| Crystal | Space group | Functional | Enthalpy of formation [eV per atom] |
|---|---|---|---|
| monoclinic ordered W₀.₅Mo₀.₅STe | Pm | rev-vdW-DF2 | -0.52 |